Task: estimate the r2SCAN+rVV10 result for PuLi2Cs3Br9 (P-3m1, no. 164).
Answer: dNN(Li–Br) 2.47 Å, dNN(Pu–Br) 2.75 Å and dNN(Cs–Br) 3.70 Å

Task: estimate the r2SCAN+rVV10 result for Li2ZnSiTe4 (I-4).
Answer: dNN(Si–Te) 2.52 Å, dNN(Zn–Te) 2.63 Å and dNN(Li–Te) 2.71 Å

Q: What does r²SCAN give for AlZn5Pd4 (C2/m, no. 12)?
A: The dNN(Pd–Al) is 2.59 Å, the dNN(Pd–Zn) is 2.59 Å and the minimum Zn–Zn interatomic distance is 2.63 Å.

Task: estimate the r²SCAN result for AgAuAl (Cmcm).
Answer: dNN(Au–Al) 2.60 Å and minimum Ag–Ag interatomic distance 2.80 Å

Q: What does r2SCAN+rVV10 give for Sr3Na2Cl8 (C2/m, no. 12)?
A: The dNN(Na–Cl) is 2.67 Å and the dNN(Sr–Cl) is 2.84 Å.

Q: What does r²SCAN give for Al2TeO6 (Pnnm)?
A: The dNN(Al–O) is 1.86 Å and the dNN(Te–O) is 1.88 Å.

Q: What does r2SCAN+rVV10 give for OsTlRbCl6 (C2, no. 5)?
A: The dNN(Os–Cl) is 2.30 Å, the dNN(Tl–Cl) is 3.00 Å and the dNN(Rb–Cl) is 3.15 Å.

Q: What does r2SCAN+U give for FrV(PO4)2 (C2/m)?
A: The dNN(P–O) is 1.48 Å, the dNN(V–O) is 1.82 Å and the dNN(Fr–O) is 3.17 Å.

Q: What does r²SCAN give for CuCaSr2Ba (P4/mmm, no. 123)?
A: The dNN(Sr–Cu) is 3.08 Å, the dNN(Ba–Cu) is 3.11 Å and the dNN(Ba–Ca) is 4.35 Å.

Task: estimate the r²SCAN result for PuLiF4 (I41/a, no. 88).
Answer: dNN(Li–F) 1.90 Å and dNN(Pu–F) 2.37 Å

Q: What does r²SCAN give for Pt2CrAl (P4/mmm)?
A: The dNN(Pt–Al) is 2.71 Å and the dNN(Pt–Cr) is 2.71 Å.

Q: What does r²SCAN give for Pt9PdRh2 (P4/mmm, no. 123)?
A: The dNN(Rh–Pt) is 2.75 Å, the minimum Pt–Pt interatomic distance is 2.76 Å and the dNN(Pd–Pt) is 2.77 Å.

Q: What does r²SCAN give for TiRuRhZn (F-43m)?
A: The dNN(Rh–Zn) is 2.62 Å, the dNN(Ru–Zn) is 2.62 Å and the dNN(Ti–Ru) is 2.62 Å.

Task: estimate the r²SCAN result for PdVTi (P4/nmm, no. 129).
Answer: minimum V–V interatomic distance 2.55 Å and dNN(Ti–Pd) 2.60 Å

Task: estimate the r²SCAN result for ZrHfC (C2/m, no. 12).
Answer: dNN(Hf–C) 2.28 Å and dNN(Zr–C) 2.29 Å

Q: What does r²SCAN give for SnIn2Ag6 (P-1, no. 2)?
A: The dNN(Ag–In) is 2.92 Å, the minimum Ag–Ag interatomic distance is 2.93 Å and the dNN(Ag–Sn) is 2.96 Å.

Task: estimate the r²SCAN result for Sn3Y (Amm2, no. 38).
Answer: minimum Sn–Sn interatomic distance 2.93 Å and dNN(Y–Sn) 3.12 Å

Task: estimate the r²SCAN result for Ce2ReN3 (Immm).
Answer: dNN(Re–N) 1.92 Å and dNN(Ce–N) 2.33 Å

Task: estimate the r2SCAN+U result for Cu2BiF8 (I222, no. 23).
Answer: dNN(Cu–F) 1.89 Å and dNN(Bi–F) 2.22 Å

Task: estimate the r²SCAN result for In7CuSr2 (P-4m2, no. 115).
Answer: dNN(Cu–In) 2.81 Å, minimum In–In interatomic distance 2.81 Å and dNN(Sr–In) 3.59 Å

Task: estimate the r²SCAN result for NpCeNa2S4 (P2/m, no. 10).
Answer: dNN(Np–S) 2.83 Å, dNN(Ce–S) 2.86 Å and dNN(Na–S) 2.95 Å

Q: What does r²SCAN give for CuCaAs2 (Cmcm, no. 63)?
A: The dNN(Cu–As) is 2.38 Å and the dNN(Ca–As) is 3.08 Å.

Task: estimate the r²SCAN result for In4La2CaBa (R-3m, no. 166).
Answer: dNN(La–In) 3.34 Å, dNN(Ca–In) 3.35 Å and dNN(Ba–In) 3.52 Å

Q: What does r2SCAN+rVV10 give for C19H14ClCuN3O (P-1)?
A: The dNN(Cu–Cl) is 2.26 Å.

Task: estimate the r²SCAN result for LaNi5P2 (Immm).
Answer: dNN(Ni–P) 2.15 Å and dNN(La–P) 3.02 Å

Task: estimate the r²SCAN result for Rh4FeGe2 (R-3m, no. 166).
Answer: dNN(Rh–Ge) 2.47 Å and dNN(Fe–Rh) 2.53 Å

Task: estimate the r²SCAN result for Au4PtLa (R3m, no. 160).
Answer: minimum Au–Au interatomic distance 2.75 Å, dNN(Pt–Au) 2.75 Å and dNN(La–Au) 3.21 Å

Q: What does r²SCAN give for AgYSi (P21/m, no. 11)?
A: The dNN(Ag–Si) is 2.64 Å and the dNN(Y–Si) is 2.92 Å.

Q: What does r²SCAN give for GaBe4Co (F-43m, no. 216)?
A: The minimum Be–Be interatomic distance is 2.08 Å, the dNN(Co–Be) is 2.46 Å and the dNN(Be–Ga) is 2.47 Å.

Task: estimate the r2SCAN+rVV10 result for C3H5N9O4 (P21/m, no. 11).
Answer: dNN(H–O) 0.97 Å, dNN(H–N) 1.02 Å, dNN(O–N) 1.24 Å, minimum N–N interatomic distance 1.29 Å and dNN(C–N) 1.30 Å

Q: What does r2SCAN+rVV10 give for SnSrO2 (Pmmn, no. 59)?
A: The dNN(Sn–O) is 1.97 Å and the dNN(Sr–O) is 2.50 Å.

Q: What does r²SCAN give for Pd12RhFe6 (R-3, no. 148)?
A: The dNN(Fe–Pd) is 2.63 Å and the dNN(Rh–Pd) is 2.75 Å.